First-principles data

1. Li2ZnGaAlS5 [C2]: r2SCAN+rVV10 volume 19.5 Å³/atom
2. Ba4Sc2Hf2O11 [I4/mmm]: DFT (r2SCAN) volume 15.3 Å³/atom